We ran HSE06 on CaHgSn in P6$_{3}$/mmc, no. 194 (remark: doubtful: it relaxed to a cell whose proportions differ from the given one's by over 8%) and found that its atomic volume is 27.5 Å³ per atom.
When Sb$_{8}$Te$_{3}$ in R-3m, no. 166 is calculated with optPBE-vdW, the atomic volume is 33.4 Å³ per atom.
When AuC$_{2}$GeHf$_{4}$ in P-6m2, no. 187 (-1.5% biaxial strain parallel to (0001)) is calculated with PET-OMat-S (machine-learned potential), the atomic volume is 16.0 Å³ per atom.
We ran PBEsol on As$_{4}$Ca$_{2}$Ir$_{3}$ in P4mm, no. 99 and found that its atomic volume is 18.6 Å³ per atom.